Simulation summary

Formula & Space group & Case & Functional & Remark & Result \\
\hline
a-InGaO (In:Ga = 3:1) & - & O atom (bonded to 2 In and 1 Ga; 3.06 Å from the defect) at an O vacancy (charge 0; the missing O was bonded to 3 In and 1 Ga; nearest metals In at 1.7 Å, In at 2.0 Å, Ga at 2.4 Å, In at 2.7 Å and In at 3.6 Å) & LAK on r²SCAN geometries & such values missed their lab check; a learned potential made the glass & ¹⁷O QCC (C_Q) 4.43 MHz \\
amorphous phase of In-Ga-Zn-O with 3:1:2 cation stoichiometry & - & O atom (bonded to 1 In, 1 Ga and 1 Zn; 2.86 Å from the defect) at an O vacancy holding two H (charge 0; as two H on metals; the missing O was bonded to 1 In and 2 Zn; nearest metals Zn at 2.0 Å, In at 2.0 Å, Zn at 2.3 Å, In at 3.2 Å and Ga at 3.5 Å) & LAK on r²SCAN geometries & such values missed their lab check; a learned potential made the glass & ¹⁷O QCC (C_Q) 3.40 MHz \\
alpha-aluminum(III) oxide & - & Al-site Os (OsAl), ground-state configuration in each charge state & DD-r²SCAN & not checked against measurements & Ω$_{rel}$ for q = +1 with E$_F$ at the valence-band maximum 7.2 Å3; Ω$_{rel}$ for q = +1 with E$_F$ at the conduction-band minimum 15.3 Å3 \\
CH$_3$F(ads) on bare monoclinic-phase ZrO$_2$($\bar{1}$11) & - & molecularly adsorbed at 0.75 per nm² & r²SCAN+rVV10 & - & closest bonding distance of adsorbate F to surface Zr 2.35 angstrom; largest change in C–F bond distance upon adsorption 0.045 angstrom; largest change in C–H bond distance upon adsorption -0.004 angstrom \\
carbon interstitial close to the amorphous Al$_2$O$_3$/amorphous InGaZn$_4$O$_7$ interface & - & 0.1 Å into the amorphous Al2O3 from interface 2, bonded to 2 O + 1 Zn at charge +3, bonded to 1 Ga + 1 O + 1 Zn at charge 0 & HISS & one site in one model; includes a wider rearrangement of the stack; the defect moves or rebonds away from this site; the same calculation in HSE06 missed its lab check & effective correlation energy U for defect charge q = +2 4.50 eV; effective correlation energy U for defect charge q = +1 -2.00 eV \\
diamond (carbon) & - & interstitial Cu (Cu$_{\mathrm{i}}$), q = -2, S = 1/2, n$_{def}$ = 1 × 10²⁰ cm⁻³, no scattering by free electrons or holes & PBEsol (partly with r²SCAN force constants) + T-matrix and Boltzmann transport & the same calculation in r2SCAN missed its lab check on dopants that give free carriers; leaves out scattering by the defect's spin or reorientation; from a small supercell, whose images affect the defect strongly & mean phonon-defect scattering rate τ⁻¹ at 4 THz from the force-constant perturbation V$_K$ alone 2.5 ns⁻¹; mean phonon-defect scattering rate τ⁻¹ at 6 THz from the force-constant perturbation V$_K$ alone 18 ns⁻¹; mean phonon-defect scattering rate τ⁻¹ at 8 THz from the force-constant perturbation V$_K$ alone 100 ns⁻¹; mean phonon-defect scattering rate τ⁻¹ at 12 THz from the force-constant perturbation V$_K$ alone 200 ns⁻¹; mean phonon-defect scattering rate τ⁻¹ at 16 THz from the force-constant perturbation V$_K$ alone 230 ns⁻¹; mean phonon-defect scattering rate τ⁻¹ at 24 THz from the force-constant perturbation V$_K$ alone 180 ns⁻¹ \\
an O vacancy with added 2 H near the interface of orthorhombic Hf0.5Zr0.5O2(100) on amorphous Al2O3 & - & 0.0 Å into the amorphous Al2O3 from interface 1 & HISS & one site in one model; a metastable level in HSE06; the same calculation in HSE06 missed its lab check & trap energy above the o-Hf$_{0.5}$Zr$_{0.5}$O$_2$ valence band maximum, +2/+1 transition 5.63 eV; trap energy above the o-Hf$_{0.5}$Zr$_{0.5}$O$_2$ valence band maximum, +1/0 transition 3.91 eV \\
amorphous In-Zn oxide (In:Zn = 2:1) & - & Zn atom (bonded to 4 O; 3.74 Å from the defect) at an O vacancy holding two H (charge 0; as two H on metals; the missing O was bonded to 1 In and 2 Zn; nearest metals Zn at 2.0 Å, In at 2.1 Å, Zn at 2.3 Å, In at 3.4 Å and In at 3.4 Å) & HSE06 on r²SCAN geometries & such values missed their lab check; a learned potential made the glass & C_Q(⁶⁷Zn) 14.2 MHz \\
Si(100)(2×1)-Cl, one Cl atop each dimer atom & - & etch step (*Ge)SiCl3 + *Si-Cl → *Ge-*Si + SiCl4(g), where the two that stay were already bonded before the step (SiCl4 leaving, with a neighbour's Cl; once the site has reacted with 2 Cl2; Ge in place of two of the site's Si neighbours), simulation cell with a 1.18 nm² cross-section parallel to the surface & HSE06-D3(BJ)//r²SCAN+rVV10 & r2SCAN+rVV10 missed its lab check on desorption; includes the strain of a crowded layer & reaction energy to the separated products -0.55 eV \\
Si$_2$N$_2$O (disilicon dinitride oxide) & - & knocked-on nitrogen atom, 200-atom sinoite supercell with a > b > c at 0 K, struck atom 3-fold coordinated by Si, momentum directed away from a bond partner and tilted approx. 3° from that bond, at 60° to the direction of a bonded atom and 14° to the c axis, initial line of flight passing 1.1 Å from the N atom 2.5 Å ahead & r²SCAN molecular dynamics & this method missed its lab check in oxides; from the kinematics of one head-on collision with a free atom & minimum hydrogen ion kinetic energy to reach the recoil threshold for any stable defect 59.9 eV; minimum helium ion kinetic energy to reach the recoil threshold for any stable defect 21.7 eV; minimum boron ion kinetic energy to reach the recoil threshold for any stable defect 15.3 eV; minimum fluorine ion kinetic energy to reach the recoil threshold for any stable defect 15.4 eV; minimum argon ion kinetic energy to reach the recoil threshold for any stable defect 19.5 eV; minimum arsenic ion kinetic energy to reach the recoil threshold for any stable defect 28.3 eV \\
Ta5N6 & P63/mcm & Hf migration by the interstitial mechanism & r2SCAN & - & net atomic charge of Hf from Bader analysis, lowest-energy state 2.33 e; local magnetic moment on Hf in the most stable configuration 0 μB; defect-induced volume change upon relaxation, lowest-energy state 10.8 Å3; shortest Hf-N distance in the lowest-energy state 2.10 angstrom \\
polar Pca2₁ phase of HfO$_2$ with 3.12 cat.% Ba and 3.12 cat.% Mo & - & cell and ions relaxed to zero stress, single Hf$_{30}$BaMoO$_{64}$ SQS cell, single-domain state, 1 along the long axis, 3 along P measured from the fluorite phase & r²SCAN+rVV10 & not checked against measurements; functionals disagree widely & film piezoelectric modulus d33,f under substrate clamping, along c -4.73 pm/V \\
α-cristobalite SiO$_2$(101) with a single-silanol density of 4.9 nm⁻² & - & band of the antisymmetric deformation of CH3 bonded to Si (6 modes per cell) at the reacting site before the step O-SiMe3* + GaMe3 → O-GaMe2* + SiMe4 (earlier: SiMe3(NMe2) binds at O-H and loses NMe2 as HNMe2), cell covering 1.6 square nanometres & r²SCAN+rVV10 & such values missed their lab check in r2SCAN+rVV10 & mean harmonic wavenumber weighted by IR intensity 1455 cm^-1; harmonic frequency of the deuterated isotopologue (D replacing H) 1049 cm^-1 \\
monoclinic HfO2 & P21/c & Sc on Hf's site next to W on Hf's site, charge -1, spin 1, about C1 symmetry, nucleus: Hf with 7 O at 2.05 to 2.25 Å, 3.41 Å from the atom with the most spin & PBEsol on HSE06 geometries & hardly checked against measurements for such a metal; the isotropic part lacks core polarization & ¹⁷⁷Hf Fermi contact hyperfine interaction 10.8 MHz; ¹⁷⁷Hf dipolar HFC A$_{dip}$ (A∥ = A$_{iso}$ + 2A_dip) 0.28 MHz \\
amorphous InGaZnO$_4$ with 6.9 OH/nm² & - & reaction O-SnBr3* + H2O → O-SnBr2(OH)* + HBr (co-reactant's ligand exchange; following O-H* + SnBr4 → O-SnBr3* + HBr; the grafted Sn is bonded to three O of the surface), cell cross-section 1.16 nm² parallel to the surface & HSE06-D3(BJ)//r²SCAN+rVV10 & not checked against measurements; one patch of a glass that a learned potential made; other bonds change too & E$_{rxn}$ (separated products vs. separated reactants) 1.00 eV; pre-desorption reaction energy, from separated reactants to adsorbed products 0.55 eV; desorption energy of the gas-phase product 0.45 eV \\
SiH$_4$* → SiH$_3$* + H* on F-precovered, Si-terminated NbSi$_2$(10$\bar{1}$2) (16.3 F/nm²) & - & 1.53 nm² of surface per periodic cell & optB88-vdW//rev-vdW-DF2 & the same calculation in rev-vdW-DF2 missed its lab check on clean surfaces' barriers; the layer has a lower arrangement that the search missed; the surface itself rearranges; the layer rearranges into a higher form than its reference, and a lower one may exist; may include a further rebuilding of the surface & transition-state energy relative to the gas-phase reactant 1.36 eV \\